Computed values

Q: What does r2SCAN-D4//PBE0-D3(BJ) give for the gas-phase reaction Ru(C4H6)(CO)3 → Ru(C4H6)(CO)2 + CO (C4H6: butadiene) (remark: this method missed its lab check)?
A: The bond dissociation enthalpy at 298 K is 183.2 kJ mol⁻¹.

Q: What does ωB97M(2)//PBE0-D3(BJ) give for the gas-phase reaction GeMe3(CH2Ph) → GeMe3 + CH2Ph?
A: The bond dissociation enthalpy at 298 K is 298.2 kJ mol⁻¹.